Compound & Symmetry & Case & Method & Remark & Result \\
\hline
Ba2OI2 & Cmmm & uniaxial strain ∥ [010]: -1% & DFT-PBE & - & longest Ba–neighbour distance in the first coordination sphere 2.623 Å; average transverse strain 0.273 % \\
BaZrO3 & I4/mcm & - & DFT-PBEsol & doubtful & longest Ba–neighbour distance in the first coordination sphere 3.065 Å \\